1. SnGeS3Se (space group P1, triclinic), Br dopant on a S site (BrS) (site 1 of 3), 1 in 18: r²SCAN substitutional energy 0.5 eV
2. HfZrGe2O8 (space group I-4), Sb substituting for Ge (site 1 of 2), 1 in 4: PBEsol (remark: doubtful: it includes the strain energy of another functional's geometry) substitutional energy 2.8 eV
3. GaB5P3As3 (space group P3m1), Pb substituting for B (site 3 of 5), 1 in 15: PBEsol substitutional energy 3.2 eV
4. HfOs2 (space group P63/mmc), Zr substituting for Hf, 1 in 12: PW91 (remark: doubtful: it includes the strain energy of another functional's geometry) substitutional energy 0.0 eV
5. red copper oxide (space group Pn-3m, cubic), F dopant on an O site (FO), 1 in 8: AM05 substitutional energy 1.3 eV
6. W3MoSe8 (space group Pmm2, orthorhombic), P dopant on a Se site (PSe) (site 3 of 4), 1 in 16: PBE (remark: doubtful: it includes the strain energy of another functional's geometry) substitutional energy 1.1 eV
7. InGaSSe (space group P3m1, trigonal), Ge dopant on a Ga site (GeGa) (next to 1 Ga and 3 S), 1 in 8: MACE-MPA-0+D3(BJ) (machine-learned potential) substitutional energy 1.1 eV
8. CaMg4Y (space group F-43m, cubic), Mn dopant on a Mg site (MnMg), 1 in 16: PET-OMat-S (machine-learned potential) substitutional energy 0.7 eV
9. Mg2TiSiO6 (space group R3, rhombohedral), B dopant on a Si site (BSi), 1 in 4: PBEsol substitutional energy 3.8 eV
10. t-tellurium, substitutional I (ITe), 1 in 27: PBE+D3(BJ) substitutional energy 0.0 eV
11. NbWGeSi3 (space group Pm, monoclinic), Sb dopant on a Si site (SbSi) (next to 4 Ge, 3 Nb, 1 Si and 2 W), 1 in 12: PBE (remark: doubtful: it includes the strain energy of another functional's geometry) substitutional energy 1.7 eV
12. CsCl-type MgSc, Li dopant on a Mg site (LiMg), 1 in 16: r2SCAN+SOC (remark: doubtful: it includes the strain energy of another functional's geometry) substitutional energy 0.6 eV
13. Ba2ZrTiO6 (space group Fm-3m, cubic), Hf dopant on a Ti site (HfTi), 1 in 4: LAK (remark: doubtful: it includes the strain energy of another functional's geometry) substitutional energy -1.6 eV
14. HfZrSi2O8 (space group I-4m2, tetragonal), Bi dopant on a Si site (BiSi) (site 1 of 2), 1 in 6: PBEsol (remark: doubtful) substitutional energy 9.0 eV
15. chromium(III) tantalate (space group Cmmm, orthorhombic), Nb dopant on a Ta site (NbTa), 1 in 4: PBEsol substitutional energy 0.5 eV
16. AlIn2GaO6 (space group P-6m2, hexagonal), Sn dopant on an In site (SnIn), 1 in 6: optB88-vdW (remark: doubtful: it includes the strain energy of another functional's geometry) substitutional energy 0.9 eV